First-principles data

With DFT (r2SCAN), we obtain for a randomly mixed alloy of Pd₀.₄₉₂Ag₀.₅₀₈ (Fm3̄m) a mixing energy of -63.8 meV/atom, an interaction parameter of -0.255 eV per shared site, a net spin moment of 0.00 μB/atom, a density of 11.11 g/cm³ and a volume above Vegard's law of -0.7 %.